| compound | symmetry | case | method | adsorption energy of CO by HSE06+D4 [eV] |
|---|---|---|---|---|
| AgZn2InS4 | I-42m | (102) surface, slab: large | the study of adsorption in HSE06+D4 (starting from r2SCAN's structures) | -0.36 |
| (111) LiTeBr4 surface | Cccm, No. 66 | - | the study of adsorption in HSE06+D4 (starting from r2SCAN+rVV10's structures) | -0.30 |
| (100) cobalt mercury selenocyanate surface | I-4, No. 82 | - | the study of adsorption in HSE06+D4 (starting from r2SCAN+rVV10's structures) | -0.13 |
| (021) ZrGeSi surface | Cmcm, No. 63 | - | the study of adsorption in HSE06+D4 (starting from r2SCAN's structures) | -1.12 |